Calculated properties

Calculations on the dissociation step CH$_{2}$NH(a) → CH$_{2}$(a) + NH(a) on the Si-terminated C49-TiSi$_{2}$(021) slab (bulk cell with a < c < b) with harmonic transition-state theory on r²SCAN+rVV10//rev-vdW-DF2 (remark: the same calculation in rev-vdW-DF2 missed its lab check on barriers) yield a log10 k$_{b}$ (s⁻¹ per site, unit coverages) at 300 °C of -1.5 and a common logarithm of the reaction probability per molecule striking the surface from the gas at 300 °C of 0.0.
With transition-state theory on optB88-vdW//r²SCAN+rVV10, we obtain for the reaction O-H* + HfCp(NMe2)3 → O-Hf(C5H5)(NMe2)2* + HNMe2 (HfCp(NMe2)3 = (cyclopentadienyl)tris(dimethylamido)hafnium) at a full inhibitor layer of pivalic acid (bound by tBuCOOH + OH* → C5H9O2* + H2O; 3.3 per nm²) on amorphous HfO$_{2}$ with 6.7 OH/nm² (1.19 nm² slab cell, gas phase at 10 Pa) (remark: not checked against measurements; a surface atom is drawn up, over an unknown barrier; an unconfirmed saddle; one patch of a glass that a learned potential made; with estimated vibrations) a log10 of the net rate per site in s⁻¹ at 150 °C, for this reaction in the absence of competing ones of -27.0, a log10 of the net rate per site in s⁻¹ at 250 °C, for this reaction in the absence of competing ones of -23.2 and a log10 of the net rate per site in s⁻¹ at 350 °C, for this reaction in the absence of competing ones of -20.7.
Calculations on Pbca-phase HfO$_{2}$:Sn (Sn on 3.12% of cation sites) containing uncompensated vacancies on 1.56% of O sites (fully relaxed, single Hf$_{31}$SnO$_{63}$ SQS) with r2SCAN meta-GGA (remark: not checked against measurements) yield an energy difference from the polar Pca2_1 phase, E − E(Pca2_1) of -10.0 meV per formula unit.
With HSE06 on r²SCAN geometries, we obtain for an In atom (neighbours O at 2.10, 2.18, 2.22 and 2.32 Å; H at 1.78 Å; nearest metal In at 3.27 Å; 1.77 Å from the defect) at an O vacancy holding one H (charge +1; as H on metal; the missing O was bonded to 4 In; nearest metals In at 1.8 Å, In at 2.6 Å, In at 2.6 Å, In at 3.6 Å and In at 3.6 Å) in glassy In$_{2}$O$_{3}$ (remark: such values missed their lab check, which had only other elements; a learned potential made the glass; includes a lasting rearrangement of the glass) a ¹¹⁵In nuclear quadrupole coupling constant (C_Q) of -332 MHz and an asymmetry parameter η of the electric field gradient tensor of 0.22.
With r²SCAN + T-matrix and Boltzmann transport, we obtain for a tungsten dopant on a boron site in zinc blende BP (space group F-43m, cubic) (defect charge +1, spin moment 2 μ$_{B}$, phonon-electron scattering not included) (remark: this method missed its lab check on dopants that give free carriers; leaves out scattering by the defect's spin or reorientation) a defect concentration n$_{d}$ that lowers κ$_{L}$ by 10% at 300 K of 1.1e+18 cm^-3 and a defect concentration n$_{d}$ that lowers κ$_{L}$ by 50% at 300 K of 1.9e+19 cm^-3.
Calculations on an O atom (bonded to 2 In and 2 Zn at 1.94 to 2.42 Å) in non-crystalline In–Ga–Zn oxide with [In]:[Ga]:[Zn] = 5:1:6 (quenched structure 3, no defects) with r²SCAN with semicore states (remark: such values missed their lab check; a learned potential made the glass) yield a NQCC C_Q for ¹⁷O of -2.78 MHz.
Calculations on W (space group Im-3m, cubic) (sheared along [-1-11] on (112), cell otherwise free to relax) with r2SCAN meta-GGA yield a minimum eigenvalue of the acoustic tensor at 17.5% shear strain of 4.8 GPa.
Calculations on polar orthorhombic (Pca21) HfO2 with Ti on 6.25% of the cation sites ((001) film at -2% biaxial strain, one quasi-random Hf30Ti2O64 cell, uniform polarization reversal through the tetragonal structure) with DFT-LDA (remark: not checked against measurements) yield an energy barrier for polarization reversal of 84.9 meV per formula unit, a ΔE between final and initial polarization states, E$_{final}$ − E$_{initial}$, with dopants kept on their original sites of 2.0 meV per formula unit and a half of the polarisation reversal 2P_s along the c-axis of 63.6 μC/cm².
Calculations on an In atom (bonded to 5 O at 2.05 to 2.25 Å) in non-crystalline In–Ga–Zn oxide with [In]:[Ga]:[Zn] = 2:2:1 (quenched structure 6, no defects) with HSE06 on r²SCAN geometries (remark: such values missed their lab check, which had only other elements; a learned potential made the glass) yield a ¹¹⁵In nuclear quadrupole coupling constant (C_Q) of 423 MHz.
Calculations on Al on In's site with added H near the interface of amorphous Al2O3 on amorphous In3GaZn2O8 (6.6 Å into the amorphous In3GaZn2O8 from interface 1) with TASK (remark: one site in one model; shallow levels aren't counted) yield a Fermi-level-independent charge state in the band gap of amorphous In$_{3}$GaZn$_{2}$O$_{8}$ of 1 e.
With PBE0-D3(BJ)//ωB97X-D3(BJ), we obtain for the gas-phase dissociative electron attachment e⁻ + InMe(NHtBu) → InMe⁻ + NHtBu (remark: not checked against measurements) a 0 K thermochemical limit for the reaction of 1.13 eV.
Calculations on the reaction of HCl with Si(OH)(NH$_{2}$)$_{2}$(NHSiH$_{3}$) in water to give SiH$_{3}$(NH$_{2}$) and SiCl(OH)(NH$_{2}$)$_{2}$ (un-ionized molecules at 1 M in pure water, without explicit solvation) with r²SCAN-D4/SMD//B3LYP-D4 (remark: checked against only a few measurements) yield a Δ$_{r}$G(25 °C) of -43.0 kJ/mol.
With scalar-relativistic PBE0, we obtain for the isolated neutral Br–Cd diatomic system (lowest electronic state found, head-on collision, vs. center-of-mass energy) (remark: not checked against measurements) a r$_{min}$ at 1000 eV of 0.661 Å and a r$_{min}$ at 3000 eV of 0.4693 Å.
With PBEsol on r²SCAN+rVV10 geometries, we obtain for a free-standing (111) film of 5 cation layers cut from polar orthorhombic (Pca21) ZrO2 (polar axis c, with 1 × (O replaced by N on the positive face and H⁺ added on the negative face) per 46 Å² cell) (remark: not checked against measurements; sensitive to the arrangement of H) a vacuum level step across the film (positive-polarization side minus negative-polarization side) of 0.41 eV.
Calculations on the gas-phase reaction Al(CH3CH(CH3)O)(CH3)2 → Al(CH3CH(CH3)O)(CH3) + CH3 with r²SCAN+rVV10//PBE0-D3(BJ) (remark: not checked against measurements) yield a Δ$_{r}$H(298 K) of 319.4 kJ/mol.
With r²SCAN ΔSCF, we obtain for As on O's site in α-quartz SiO2 (space group P3221) (charge +1, atom: As with 2 Si at 2.32 to 2.34 Å and 4 O at 2.64 to 2.96 Å, part of the defect) (remark: such values missed their lab check; the ground state's spin is unsure) an initial-state contribution to the As 3d core-level shift relative to substitutional As on the Si site in charge state +1 of -3.13 eV.
Calculations on the gas-phase dissociation BH2(NMe2)⁺ → BH(NMe2)⁺ + H with ωB97M-V//ωB97X-D3(BJ) (remark: not checked against measurements) yield an energy of dissociation at 0 K of 1.66 eV.
Calculations on AlCl3 adsorbed on TiN(111), with a full layer of O in the places of the next N (coverage 1.08 per nm², intact) with vdW-DF2 (remark: not checked against measurements; an idealized termination; counts from the monomer, though the vapour can be largely dimers; a bond of the surface opens) yield a binding energy to the surface (negative if bound) of -1.89 eV.
With harmonic transition-state theory on rev-vdW-DF2, we obtain for the reaction cyclo[CCCHCHCHCH]* → CHCHCHCCCH* on Si-terminated hexagonal MoSi2(10-11) (remark: this method missed its lab check on barriers) a log10(k$_{f}$/s⁻¹) at 200 °C of -6.2, a log10(k$_{f}$/s⁻¹) at 300 °C of -2.9, a log10(k$_{f}$/s⁻¹) at 400 °C of -0.6 and a 300 °C reverse rate constant, log10(k/s⁻¹) of 2.9.
With scalar-relativistic PBE0, we obtain for the isolated neutral Cu–Hf diatomic system (most stable electronic state found, E = 0 for the dissociated atoms) (remark: not checked against measurements; lacks spin-orbit coupling, which matters here) a pair interaction energy at an interatomic distance of 1.6 Å of 7.576 eV, a pair interaction energy at an interatomic distance of 1.8 Å of 2.333 eV, a pair interaction energy at an interatomic distance of 2 Å of -0.002 eV and a pair interaction energy at an interatomic distance of 2.2 Å of -1.102 eV.
With B3LYP-D4/C-PCM with no outer waters, we obtain for [CuF$_{2}$(H$_{2}$O)$_{4}$] (solvent: water) (octahedral, S = 1/2) a Cu–F bond distance of 1.877 Å, a minimum Cu–O(H2O) bond distance of 2.236 Å and a greatest copper–oxygen bond length to an aqua ligand of 2.261 Å.
Calculations on the aqueous equilibrium [Ga(C6H5O7)(H2O)3] ⇌ [Ga(C6H5O7)(OH)(H2O)2]⁻ + H⁺ (ligand, in any protonation state: citrate) with ωB97M-V/C-PCM//B3LYP-D4 with no outer waters and a literature proton hydration energy (remark: the same calculation in ωB97M-V/SMD missed its lab check) yield a dissociation constant (pKa, 25 °C) of -1.2.
Calculations on the band of the Si-H stretch of SiH bonded to Ge (mixed with the Ge-H stretch of GeH bonded to three Ge; one mode per cell) at the reacting site after the step SiH3* → SiH* + H2(g) (at two bonded surface atoms (Ge-SiH3 and Ge-H)) on otherwise H-terminated Ge(110) (1.4 nm² supercell) with r²SCAN+rVV10 (remark: the product may have lower forms) yield a d$_{avg}$ of the bonds involved in the stretching mode of 1.513 Å, a Cartesian harmonic force constant k coupling the two atoms along their bond of 14.8 eV/Å² and a relative weight of the specified vibration in the band of 73 %.
Calculations on a tantalum interstitial defect in diamond cubic Si (global-minimum configuration found for each charge state) with r2SCAN meta-GGA (remark: the spin is unsure) yield a lowest principal elastic dipole moment at charge +1 and E$_{F}$ = E$_{v}$ (positive sign: defect expands the lattice) of 5.2 eV, an intermediate principal component of the defect elastic dipole in charge state +1, Fermi energy at the valence-band maximum, positive for a defect that expands the host of 5.2 eV and a highest elastic dipole principal value for the defect with charge +1, Fermi level at the top of the valence band (expansion positive) of 5.5 eV.